Simulation summary

LDA run on C15 TiCo2 finished: largest spin moment on one atom = 0.000 μB
r2SCAN run on Co2AsO4Cl (P21/m) finished: largest spin moment on one atom = 2.612 μB
vdW-DF-cx+U+SOC run on Mg2ZnNiO4 (Cmmm) (remark: not the ground state) finished: largest spin moment on one atom = 1.762 μB, largest orbital moment on one atom, in size = 0.180 μB
PBEsol run on Y6ZnGeN8 (P-42m), Y(i)^{0}, supercell of 32 atoms finished: largest spin moment on one atom = 0.053 μB